{"compound": "Bi2Te3", "space_group": "P-3m1", "system": "+2% biaxial strain in the (0001) plane", "method": "HSE06+D3", "(0001) out-of-plane strain [%]": -1.743}